Calculated properties

Compound  Symmetry  Functional  Result
PtAlTeO6  P4_2nm  DFT (r2SCAN)  N(EF) 0.26 per eV per atom
Ag8InSn2  C2/m  DFT (r2SCAN)  Fermi-level DOS including spin-orbit effects 0.29 per eV per atom
K6HgF8  R-3  DFT (r2SCAN)  electron effective mass 1.10 m₀
Sc5AgGa2  I4/mcm  DFT (r2SCAN)  modulus of elasticity in shear 34.6 GPa; E 90.0 GPa; ν 0.30; D_calc 4.62 g/cm³; bulk modulus −V(∂P/∂V) 74.4 GPa; universal anisotropy index A^U 0.37
LiIrB  Fddd  DFT (r2SCAN)  Ir 5d electron count per atom (filled states) 7.9; Ir 5d-band center vs. EF (occupied states) -3.90 eV; B 2p electron count per atom (filled states) 2.7; B 2p-band center vs. EF (occupied states) -4.48 eV
Mo3O4(PO4)3  P-1  hybrid DFT (HSE06)  maximum absolute local magnetic moment on Mo (atomic-sphere integration) 0.42 μB
K2CoS2  Ibam  r2SCAN+rVV10  K-site Vzz -1.36 ×10²¹ V/m²; EFG asymmetry (K) 0.52; K NQCC (absolute value) 1.99 MHz; highest K NQR frequency 1.04 MHz; Co-site Vzz -1.54 ×10²¹ V/m²; EFG asymmetry (Co) 0.53
CsTc(O2)2NCl  P2_12_12_1  DFT (r2SCAN)  Cs 5p electron count per atom (filled states) 6.0; band center ε_5p − E_VBM of occupied Cs states -6.62 eV; Tc 4d electron count per atom (filled states) 4.5; band center ε_4d − E_VBM of occupied Tc states -4.43 eV; O 2p electron count per atom (filled states) 4.3; band center ε_2p − E_VBM of occupied O states -3.89 eV
Rb3Ce2ScS6  C2/m  r2SCAN+rVV10  electron density-of-states effective mass 0.99 m₀; conduction band effective density of states Nc at 300 K 2.5e+19 cm⁻³; separation between the lowest conduction band and the next one of the same spin 0.19 eV; spin splitting between the conduction band edges 0.10 eV; m*_DOS,h 14 m₀; effective density of states at the valence band edge at 300 K 1.3e+21 cm⁻³
Cs6CmS4  P6_3mc  r2SCAN+rVV10  volume 41 Å^3/atom
YPd7Cu5  Imm2  DFT (r2SCAN)  N(EF) 0.27 per eV per atom
Y4Co7Sn6  Im-3m  DFT (r2SCAN)  avg. Bader vol. (Y) 15.1 Å3; avg. Bader vol. (Co) 16.5 Å3; avg. Bader vol. (Sn) 24.1 Å3